Compound	Space group	System	Method	Remark	Result
hexagonal As3Ga3Y10	#189	neutral Ga-on-Y antisite defect (Ga_Y) (8-fold site), 32-site supercell, all Δμ = 0 relative to the elemental phases	PBEsol	-	formation energy 0.77 eV
rhombohedral Ca3InRh8	#160	Rh-site Pt (Pt_Rh) (site 2 of 4), 1 out of 32	AM05	doubtful: it includes the strain energy of another functional's geometry	substitution energy -1.01 eV
monoclinic AlGaSr4Te8	#6	-	r2SCAN	-	density 5.095 g/cm³; mean distance to the nearest neighbour 2.830 Å; lattice constant a 8.017 Å; lattice constant b 6.657 Å; lattice constant c 9.377 Å; β of the conventional cell 107.0 °
trigonal Al5Ga	#164	Ga-site In (In_Ga), 1 out of 4	r2SCAN	-	lattice constant a 2.864 Å; lattice constant c 13.90 Å; mean distance from the doped site to its 12 nearest neighbours 2.907 Å; change in volume per atom 2.435 %